At the r2SCAN+rVV10 level, a loss peak (mostly the O-H stretch of weakly hydrogen-bonded OH bonded to Si) in the infrared difference spectrum (after less before, reacting groups only, field normal to the surface, 20 cm-1 line width) of the step Ga-O-H* + HfCl4 → Ga-O-HfCl3* + HCl (earlier: GaMe3 binds at O-H and loses Me as CH4, then H2O replaces the grafted group's Me with OH, releasing CH4 (twice)) on SiO2(101) (α-cristobalite, 4.9 single silanols/nm²) (1.6 nm² supercell) (remark: not checked against measurements; the product may have lower forms) shows a lost infrared intensity, normalised to one cell and quoted for a single line of matching height of 2.9 km/mol. According to r2SCAN, an O atom (bonded to 2 In and 1 Ga; 3.99 Å from the defect) at an O vacancy with one H 2.2 Å away (charge -1; as H on metal; the missing O was bonded to 2 In and 1 Zn; the metals nearest to the vacant site are Zn at 1.7 Å, In at 2.0 Å, In at 2.4 Å, Zn at 2.9 Å and Ga at 3.5 Å) in amorphous indium gallium zinc oxide with an atomic ratio of In:Ga:Zn = 2:1:2 (remark: such values missed their lab check; a learned potential made the glass; metals trap two of the electrons, and in HSE06 such forms are almost never as stable as charge +1) has a ¹⁷O C_Q of 4.64 MHz and a ηQ of 0.49. According to ωB97M-V//ωB97X-D3(BJ), the product complex of the gas-phase protolysis Al(N(CH3)2)3 + HBr → Al(N(CH3)2)2Br + HN(CH3)2 (calculated as a singlet) (remark: not checked against measurements) has an enthalpy at 298 K with respect to the infinitely separated reactants of -208.7 kJ/mol. At the r2SCAN+rVV10 level, a free-standing (111) film of 5 cation layers cut from cubic (fluorite, Fm-3m) CeO2 (with 5 HF taken up on each face per 51 Å² cell) (remark: not checked against measurements) shows an average bond distance in metal layer 1 counting inward from the surface (mean of top and bottom) of 2.314 Å, an average bond distance in metal layer 2 counting inward from the surface (mean of top and bottom) of 2.349 Å and an average bond distance in metal layer 3 counting inward from the surface (mean of top and bottom) of 2.350 Å. At the BEEF-vdW on rescaled rev-vdW-DF2 geometries level, H substituting for one Ni atom 2.0 Å beneath the (111) surface of ferromagnetic Ni (vacancy formation included, H at the side of the vacancy) (remark: the same calculation in rev-vdW-DF2 missed its lab check on pure metals) shows a substitutional energy of H in place of Ni (H from ½ H2 gas, Ni to FM bulk Ni) of 1.33 eV and an E_seg (vs. equivalent site 4.0 Å deep, negative when this site is preferred) of -0.20 eV. According to PBEsol on HSE06 geometries, the (Si_Zr–Mg_Zr) defect complex in baddeleyite (ZrO2) (charge -1, spin 1/2, about C1 symmetry, nucleus: O with 1 Si at 1.60 Å, 1 Zr at 2.10 Å and 1 Mg at 2.18 Å, 2.7 Å from the atom with the most spin) (remark: this charge is never the stable one) has an a_iso(¹⁷O) of -3.88 MHz, a ¹⁷O anisotropic HFCC A_aniso (A∥ = A_iso + 2A_aniso) of -7.50 MHz, a CQ(¹⁷O) of -2.68 MHz and a spin density integrated over the atom's Voronoi cell of 0.044 electrons. At the r2SCAN+rVV10 level, the band of the bend of CH bonded to two C and Si (mixed with the C-C stretch of CH bonded to two C; the 2nd highest in wavenumber of 3 such; one mode per cell) at the reacting site after the step Si-H* + CoCp2 → Si-C5H5* + CoH(C5H5) on H-saturated Si(100)-2×1 (two H per dimer, one on each Si) (1.2 nm² supercell) (remark: the product may have lower forms) shows a relative contribution of the named vibration to the band of 38 %. At the r2SCAN ΔSCF level, an O atom (neighbours Zn at 1.94 Å (which has 4 O), In at 2.13 Å (5 O), In at 2.24 Å (5 O), In at 2.24 Å (6 O)) in amorphous In-Zn-O with In:Zn = 1:1 (non-defective cell, melt-quench realization 6) (remark: not checked against measurements; a learned potential made the glass) shows an EB(O 1s) − ⟨EB(O 1s, defect-free film)⟩ of 0.34 eV. According to PBEsol on HSE06 geometries, the (N_i–Ti_Si) defect complex in 4H-SiC [P63mc] (4H polytype, charge 0, spin 1/2, on the quasi-cubic site of Si, about Cs symmetry, nucleus: Si with 4 C at 1.85 to 1.90 Å, 4.14 Å from the atom with the most spin, mean of 2 alike) has a spin density integrated over the atom's Voronoi cell of 0.008 electrons. According to DD-PBE0 on HSE06 geometries, the (Mg_Si–Hf_Si) defect complex in β-Si3N4 (charge -1, spin 1/2, about Cs symmetry, nucleus: Si with 4 N at 1.69 to 1.72 Å, 1.69 Å from the atom with the most spin) has a spin density integrated over the atom's Voronoi cell of 0.009 electrons. At the DD-PBE0 on HSE06 geometries level, the (Na_Zn–Ag_Zn) defect complex in B4 ZnO (charge 0, spin 1, about Cs symmetry, nucleus: Zn with 4 O at 1.95 to 2.01 Å, 3.25 Å from the atom with the most spin, mean of 2 alike) shows an eQV_zz/h (⁶⁷Zn) of 11.9 MHz and a spin density integrated over the atom's Voronoi cell of 0.006 electrons. According to HSE06, O vacancy decorated with 2 F atoms near the amorphous HfO2/amorphous InGaZnO4 interface (at a depth of 2.0 Å in amorphous InGaZnO4 from interface 2) (remark: one site in one model; this method missed its lab check) has a 17O isotropic hyperfine interaction at the main spin-bearing atom, charge state +1 of -48.3 MHz.